| crystal | case | method | remark | core-level Al 2p binding-energy shift (relative to the perfect crystal) [eV] |
|---|---|---|---|---|
| sapphire (Al2O3) | C_i, charge +2, atom: Al with 5 O at 1.84 to 2.04 Å and 1 C at 1.98 Å, 2.0 Å from the defect | PBEsol ΔSCF on r2SCAN geometries | such values missed their lab check, which had only other elements; metastable, as the same atoms form a lower defect | 0.31 |